* TaRu2Al [P4/mmm], -1.5% uniaxial strain along [100]: PET-OMAD-S (machine-learned potential) strain energy 3.497 meV per atom, applied uniaxial stress (σ > 0 for tension) -5.218 GPa
* L12 LiAl3: LDA (VWN) average DOS within approximately ±0.2 eV of the Fermi level 0.327 states/eV per atom, Fermi velocity averaged over the Fermi surface 11.57 10⁵ m/s
* Ti4CoAl7 [Imm2, No. 44], under biaxial strain of -4.5% in the (001) plane, other dimensions fixed: PBE calculated electronic band gap 0.00 eV
* Hf2ZrO6 [I4/mmm, No. 139]: LAK calculated electronic band gap 4.25 eV
* Ga8P7As [R3, No. 146]: PBEsol lattice parameter a 9.452 Å, c-axis length 11.56 Å, ρ 4.730 g/cm3, average distance from each atom to its closest neighbor 2.337 Å
* ZrTaSi [Pnma, No. 62]: PW91 average DOS within approximately ±0.4 eV of the Fermi level 0.552 states/eV per atom
* WMo3N4 [P-3m1, No. 164]: PET-MAD-S 1.6 (machine-learned potential) bulk modulus B_0 303 GPa
* Sr2BiH [P4/mmm]: PBE ρ 5.013 g/cm3, average distance from each atom to its closest neighbor 2.871 Å, lattice parameter a 5.332 Å, c-axis length 4.488 Å, avg. NN distance at the Bi site (8 neighbors) 3.485 Å